{"compound": "Ba₂YGaO₅", "space_group": "No. 14", "method": "r2SCAN", "enthalpy of formation [eV per atom]": -3.03}
{"compound": "Al₂SiSe", "space_group": "No. 122", "method": "r2SCAN", "enthalpy of formation [eV per atom]": -0.37}
{"compound": "AlSi₇C₇N", "space_group": "No. 160", "method": "HSE06", "enthalpy of formation [eV per atom]": -0.35}
{"compound": "SrGe₂O₅", "space_group": "No. 2", "method": "r2SCAN", "enthalpy of formation [eV per atom]": -2.25}
{"compound": "PtInSb", "space_group": "F-43m", "method": "r2SCAN+rVV10", "enthalpy of formation [eV per atom]": -0.45}
{"compound": "Zr₃NiAl₂N", "space_group": "No. 227", "method": "r2SCAN", "enthalpy of formation [eV per atom]": -1.06}
{"compound": "TlRuI3", "space_group": "Pnma", "method": "r2SCAN+rVV10", "enthalpy of formation [eV per atom]": -0.31}
{"compound": "Pb₂BiAsF₄", "space_group": "No. 156", "method": "rev-vdW-DF2", "enthalpy of formation [eV per atom]": -1.77}